DFT results

crystal & system & theory & remark & initial-state oxygen 1s core-electron binding energy minus its mean value in the film without defects [eV] & initial-state O 1s core-level binding energy shift relative to the same atom in the defect-free structure [eV] \\
\hline
InGaZnO4 (amorphous, low density, 5.24 g/cm³) & O atom (neighbours Ga at 1.75 Å (which has 3 O), Ga at 1.90 Å (4 O), Zn at 1.96 Å (4 O); 2.95 Å from the defect) at an O vacancy (charge +2; the missing O was bonded to 2 In and 1 Ga; nearest metals In at 2.4 Å, Ga at 2.5 Å, In at 2.6 Å, Ga at 3.2 Å and In at 3.4 Å) & r2SCAN meta-GGA & not checked against measurements; a learned potential made the glass; without the cell's charged background, about 0.2 eV higher per unit of positive charge; with the core hole its sign may differ & 1.11 & 1.18 \\